{"formula": "Ti3Rh", "sg": "Fm-3m", "xc": "HSE12s", "remark": "not the ground state", "bulk modulus [GPa]": 158}
{"formula": "Cs₂Sr₂PAs", "sg": "No. 99", "xc": "GGA-PBEsol", "bulk modulus [GPa]": 20}
{"formula": "ScHfSnN", "sg": "No. 187", "xc": "GGA-PBEsol", "bulk modulus [GPa]": 139}
{"formula": "HfZr₅N₂", "sg": "No. 5", "xc": "GGA-PBEsol", "bulk modulus [GPa]": 146}
{"formula": "CaLa2AuAl3Ge2", "sg": "Amm2", "xc": "PET-OMat-S (machine-learned potential)", "bulk modulus [GPa]": 66}
{"formula": "Hg₅S₃Se₂", "sg": "No. 160", "xc": "PET-MAD-S 1.6 (machine-learned potential)", "bulk modulus [GPa]": 50}
{"formula": "SrZrSeO₆", "sg": "No. 149", "xc": "MACE-MPA-0 (machine-learned potential)", "bulk modulus [GPa]": 86}
{"formula": "LiPtH", "sg": "No. 123", "xc": "PET-OMat-S (machine-learned potential)", "bulk modulus [GPa]": 103}
{"formula": "YTiHfIr₂", "sg": "No. 119", "xc": "GGA-PBEsol", "bulk modulus [GPa]": 153}
{"formula": "Zn₃S₂Te", "sg": "No. 156", "xc": "Stillinger-Weber (force field)", "bulk modulus [GPa]": 106}
{"formula": "SrCu2Al9", "sg": "P6/mmm", "xc": "MACE-MPA-0 (machine-learned potential)", "bulk modulus [GPa]": 67}
{"formula": "Zr₄Ta₄SiGe₃", "sg": "No. 107", "xc": "GGA-PBEsol", "bulk modulus [GPa]": 165}
{"formula": "MnZnP₂O₇", "sg": "No. 5", "xc": "r²SCAN", "bulk modulus [GPa]": 134}
{"formula": "In₂Ga₂Se₂STe", "sg": "No. 8", "xc": "DFT-LDA", "bulk modulus [GPa]": 31}
{"formula": "CsKRb₂Li₄Te₄", "sg": "No. 107", "xc": "GGA-PBEsol", "bulk modulus [GPa]": 19}
{"formula": "Ge2Sn2S3Se", "sg": "R3m", "xc": "PET-OMAD-S (machine-learned potential)", "bulk modulus [GPa]": 44}
{"formula": "CsIrS2", "sg": "P-3m1", "xc": "PET-MAD-S 1.6 (machine-learned potential)", "bulk modulus [GPa]": 71}
{"formula": "Ti₄NiPd", "sg": "No. 123", "xc": "GGA-PBEsol", "bulk modulus [GPa]": 155}
{"formula": "AlB₃N₃Sb", "sg": "No. 160", "xc": "MACE-MPA-0 (machine-learned potential)", "bulk modulus [GPa]": 211}
{"formula": "Ti₃IrRh₂", "sg": "No. 123", "xc": "GGA-PBEsol", "bulk modulus [GPa]": 223}
{"formula": "BaSrPdAg", "sg": "Amm2", "xc": "GGA-PBEsol", "bulk modulus [GPa]": 33}
{"formula": "In₂Al₂PSb₃", "sg": "No. 115", "xc": "PET-OMAD-S (machine-learned potential)", "bulk modulus [GPa]": 50}
{"formula": "La₂CdSi₂", "sg": "No. 71", "xc": "PET-OMAD-S (machine-learned potential)", "bulk modulus [GPa]": 67}
{"formula": "Pb₂Sn₂SeSTe₂", "sg": "No. 6", "xc": "GGA-PBEsol", "bulk modulus [GPa]": 46}